Within r²SCAN+rVV10, monoclinic C12H8FeMoN2O4 in P21/m is found to have an elastic constant (C11) of 43.1 GPa, an elastic constant (C12) of 9.6 GPa, an elastic constant (C13) of 18.8 GPa, an elastic constant (C22) of 43.5 GPa, an elastic constant (C23) of 8.0 GPa and an elastic constant (C33) of 38.2 GPa.

CaCu2ZnSi in Imm2 was studied in r2SCAN, where its elastic constant (C11) equals 146 GPa, its elastic constant (C12) equals 25.0 GPa, its elastic constant (C13) equals 78.9 GPa, its elastic constant (C22) equals 154 GPa, its elastic constant (C23) equals 69.5 GPa and its elastic constant (C33) equals 118 GPa.

Y8CuAl2 in C2/m was studied in r2SCAN, where its elastic constant (C46) equals 3.5 GPa.

Within r2SCAN, triclinic K2In2B2P4O16(OH)2 in P-1 is found to have an elastic constant (C11) of 112 GPa, an elastic constant (C12) of 32.5 GPa, an elastic constant (C13) of 44.6 GPa, an elastic constant (C22) of 65.9 GPa, an elastic constant (C23) of 66.4 GPa and an elastic constant (C33) of 116 GPa.

Within r2SCAN, Ba4Cu2Sc2O9 in Fmmm is found to have an elastic constant (C11) of 191 GPa, an elastic constant (C12) of 62.8 GPa, an elastic constant (C13) of 61.2 GPa, an elastic constant (C22) of 182 GPa, an elastic constant (C23) of 52.0 GPa and an elastic constant (C33) of 206 GPa.

rhombohedral Mg3Ga2Se6 in R3 was studied in r²SCAN+rVV10, where its elastic constant (C11) equals 56.0 GPa, its elastic constant (C12) equals 25.3 GPa, its elastic constant (C13) equals 24.4 GPa, its elastic constant (C33) equals 80.1 GPa, its elastic constant (C44) equals 16.0 GPa and its elastic constant (C14) equals -0.1 GPa.

Within r2SCAN, SrPtAgAl5 in Imm2 is found to have an elastic constant (C11) of 151 GPa, an elastic constant (C12) of 56.1 GPa, an elastic constant (C13) of 39.0 GPa, an elastic constant (C22) of 157 GPa, an elastic constant (C23) of 55.0 GPa and an elastic constant (C33) of 159 GPa.

thortveitite-type Cd2As2O7 was studied in r2SCAN, where its elastic constant (C44) equals 51.0 GPa, its elastic constant (C55) equals 45.1 GPa, its elastic constant (C66) equals 30.0 GPa, its elastic constant (C15) equals 2.6 GPa, its elastic constant (C25) equals 22.7 GPa and its elastic constant (C35) equals 10.6 GPa.

Within r2SCAN, tetragonal Ni2RuRh in I-4m2 is found to have an elastic constant (C11) of 375 GPa, an elastic constant (C12) of 235 GPa, an elastic constant (C13) of 203 GPa, an elastic constant (C33) of 424 GPa, an elastic constant (C44) of 174 GPa and an elastic constant (C66) of 194 GPa.

Within r2SCAN, trigonal Na2BaMg(PO4)2 in P-3m1 is found to have an elastic constant (C11) of 177 GPa, an elastic constant (C12) of 68.8 GPa, an elastic constant (C13) of 47.6 GPa, an elastic constant (C33) of 140 GPa, an elastic constant (C44) of 47.0 GPa and an elastic constant (C14) of -6.3 GPa.

Within r2SCAN, Co7NiSi16 in Fm-3m is found to have an elastic constant (C11) of 268 GPa, an elastic constant (C12) of 161 GPa and an elastic constant (C44) of 108 GPa.

tetragonal CaIr2Ge2 in I4/mmm was studied in r2SCAN, where its elastic constant (C11) equals 253 GPa, its elastic constant (C12) equals 95.7 GPa, its elastic constant (C13) equals 74.9 GPa, its elastic constant (C33) equals 196 GPa, its elastic constant (C44) equals 63.2 GPa and its elastic constant (C66) equals 104 GPa.

monoclinic La6S5 in C2/m was studied in r²SCAN+rVV10, where its elastic constant (C46) equals 19.3 GPa.

Within r2SCAN, rhombohedral Ba3Ru2IrO9 in R-3m is found to have an elastic constant (C11) of 192 GPa, an elastic constant (C12) of 77.3 GPa, an elastic constant (C13) of 71.1 GPa, an elastic constant (C33) of 201 GPa, an elastic constant (C44) of 33.8 GPa and an elastic constant (C14) of 1.9 GPa.

Within r2SCAN, Ca2LaNiPt8 in R-3m is found to have an elastic constant (C11) of 267 GPa, an elastic constant (C12) of 126 GPa, an elastic constant (C13) of 94.7 GPa, an elastic constant (C33) of 256 GPa, an elastic constant (C44) of 56.1 GPa and an elastic constant (C14) of 8.3 GPa.

Within r²SCAN+rVV10, monoclinic Sn5Se7 in C2/m is found to have an elastic constant (C46) of 1.0 GPa.